Computed values

At the r²SCAN level, HfPbGe2O8 [Pmmm] (remark: doubtful: two programs disagree under PBEsol) shows a mean lattice thermal conductivity at 300 K of 14.12 W/(m K) and a mean lattice thermal conductivity at 300 K with a single isotope of each element of 14.22 W/(m K).
When HgTe (F-43m) is measured, the thermal conductivity is 0.02 W/(cm K). According to r²SCAN, coloradoite (HgTe) (remark: doubtful: two programs disagree under PBEsol) has a mean lattice thermal conductivity at 300 K of 1.270 W/(m K) and a mean lattice thermal conductivity at 300 K with a single isotope of each element of 1.272 W/(m K).
Measurements on ZnO (P63mc) find a thermal conductivity of 60 W/(m K) (ceramic, 298 K, 0.5% porosity), a thermal conductivity of 60 W/(m K) (wurtzite, in the basal plane) and a thermal conductivity of 54 W/(m K) (single crystal, along c, 300 K). According to PBEsol, wurtzite ZnO [P63mc] has a mean lattice thermal conductivity at 300 K of 46.15 W/(m K), a lattice thermal conductivity across the c axis at 300 K of 43.75 W/(m K), a lattice thermal conductivity along the c axis at 300 K of 50.96 W/(m K) and a mean lattice thermal conductivity at 300 K with a single isotope of each element of 51.16 W/(m K).
At the r²SCAN level, LuSc2AlN4 [R3m] (remark: doubtful) shows a mean lattice thermal conductivity at 300 K of 8.088 W/(m K), a lattice thermal conductivity along the c axis at 300 K of 5.211 W/(m K) and a mean lattice thermal conductivity at 300 K with a single isotope of each element of 8.091 W/(m K).